| formula | symmetry | system | theory | remark | surface formation energy [J/m²] |
|---|---|---|---|---|---|
| TlGa3N4 | I-42m | (100) surface | DFT (r2SCAN) | - | 1.76 |
| InNaSe2(10-11) surface | R-3m, rhombohedral | - | r2SCAN+rVV10 | - | 0.53 |
| Cu4CaO5(101) surface | Pmmn, orthorhombic | - | r2SCAN+U+rVV10 | may be polar | 1.13 |
| Sn7Nb12O44 | P-1 | (010) surface | DFT (r2SCAN) | - | 1.05 |
| NaCl-type ThC(100) surface | - | - | DFT (r2SCAN) | - | 0.88 |
| ReFeO5(11-1) surface | Cc, monoclinic | - | r2SCAN+U+rVV10 | perhaps lowered by a distortion | 0.64 |
| delafossite RhAgO2(0001) surface | R-3m, rhombohedral | - | DFT (r2SCAN) | - | 1.25 |
| PbLi2TeO6(0001) surface | R3, rhombohedral | - | r2SCAN+rVV10 | - | 0.41 |
| La6Cs2Te9(0001) surface | P63/mcm, hexagonal | - | r2SCAN+rVV10 | - | 0.26 |
| NiCo3Si4(10-1) surface | Pm, monoclinic | - | DFT (r2SCAN) | - | 2.26 |
| AgCuInGaS4 | I-4 | (101) surface | r2SCAN+rVV10 | - | 0.62 |
| Co3NiGe6Te6(01-12) surface | R-3, rhombohedral | - | DFT (r2SCAN) | - | 0.77 |
| ReMoSi3(105) surface | I4mm, tetragonal | - | DFT (r2SCAN) | - | 2.04 |
| Pb2PoO6(11-22) surface | P-31m, trigonal | - | DFT (r2SCAN) | - | 0.71 |
| WCs2O4(001) surface | Pnma, orthorhombic | another termination | DFT (r2SCAN) | - | 0.34 |
| Zn7Be24GeTe32 | Cm | (100) surface | DFT (r2SCAN) | - | 0.33 |